LiHg2GaTe4 [I-4]; r2SCAN+rVV10; formation energy -0.44 eV per atom
WNiBe [Ama2]; r²SCAN; density 12.52 g/cm³; energy above competing phases 95 meV/atom; cohesive energy 5.69 eV/atom; states at Fermi level 0.84 per eV per atom
CoPt2 [C2/m]; r²SCAN (remark: the magnetic order is undecided); largest atomic moment 2.21 μB; magnetisation 0.74 T; size of the spin polarisation at Fermi level 46 %; lead of parallel spins over the best other order 0.0 meV per magnetic atom
Na2Sr3O4 [R-3m]; r2SCAN+rVV10; formation energy -2.48 eV per atom